DFT results

We ran WC on AlIn3S6 in Cm (remark: doubtful: it includes the strain energy of another functional's geometry) and found that its ΔH_mix relative to In₂S₃ (I41md) and Al₂S₃ (I41md) is -2.667 meV atom⁻¹.